Calculated properties

Formula	Symmetry	Theory	Result
MgZrRhPt	F-43m	r²SCAN	Zr 4d electron count per atom (filled states) 3.0; mean energy of the filled zirconium 4d states measured from the Fermi level -3.26 eV; Rh 4d electron count per atom (filled states) 8.6; mean energy of the filled rhodium 4d states measured from the Fermi level -2.69 eV; Pt 5d electron count per atom (filled states) 9.0; mean energy of the filled platinum 5d states measured from the Fermi level -4.13 eV
TiVP	Pnma	r²SCAN	Ti 3d electron count per atom (filled states) 3.1; mean energy of the filled titanium 3d states measured from the Fermi level -2.27 eV; V 3d electron count per atom (filled states) 4.1; mean energy of the filled vanadium 3d states measured from the Fermi level -2.11 eV; P 3p electron count per atom (filled states) 3.8; mean energy of the filled phosphorus 3p states measured from the Fermi level -4.86 eV
TlLaSn2Cl8	P-1	r²SCAN+rVV10	Sn 5s electron count per atom (filled states) 1.9; occupied Sn 5s band center relative to the valence band maximum -4.21 eV; Sn 5p electron count per atom (filled states) 1.4; Cl 3p electron count per atom (filled states) 5.4; occupied Cl 3p band center relative to the valence band maximum -2.20 eV
LiTlYBr5	C2/c	r²SCAN+rVV10	Tl 6s electron count per atom (filled states) 2.0; occupied Tl 6s band center relative to the valence band maximum -3.18 eV; Tl 6p electron count per atom (filled states) 0.7; Y 4d electron count per atom (filled states) 1.6; Br 4p electron count per atom (filled states) 5.5; occupied Br 4p band center relative to the valence band maximum -1.54 eV
TlCoCl3	P6_3/mmc	r²SCAN+U	Tl 6s electron count per atom (filled states) 2.0; occupied Tl 6s band center relative to the valence band maximum -3.12 eV; Tl 6p electron count per atom (filled states) 0.6; Co 3d electron count per atom (filled states) 7.2; occupied Co 3d band center relative to the valence band maximum -2.99 eV; Cl 3p electron count per atom (filled states) 5.5
Ba2NiTaO6	Fm-3m	r²SCAN+U	Ba 5p electron count per atom (filled states) 5.9; mean energy of the filled barium 5p states measured from the Fermi level -10.11 eV; Ni 3d electron count per atom (filled states) 8.1; mean energy of the filled nickel 3d states measured from the Fermi level -3.18 eV; Ta 5d electron count per atom (filled states) 2.5; mean energy of the filled tantalum 5d states measured from the Fermi level -3.43 eV
LiAcOI2	P4/nmm	r²SCAN+rVV10	I 5p electron count per atom (filled states) 5.4; occupied I 5p band center relative to the valence band maximum -1.44 eV
K4V2O5S2	C2/m	r²SCAN	S 3p electron count per atom (filled states) 4.9; occupied S 3p band center relative to the valence band maximum -1.20 eV